Computed values

| Formula | Space group | Functional | Remark | Mixing enthalpy with respect to P63mc InP and P63mc InAs [meV per atom] |
|---|---|---|---|---|
| In3As2P | Cmc21 | DFT-HSE06 | doubtful: it includes the strain energy of another functional's geometry | 1.695 |